Calculated properties

Calculations on the electron-induced heterolytic cleavage SeO<sub>2</sub>Cl → SeOCl⁺ + O⁻ in the gas phase with CCSD(T)//ωB97X-D3(BJ) (remark: not checked against measurements) yield a thermochemical threshold energy at 0 K of 10.45 eV.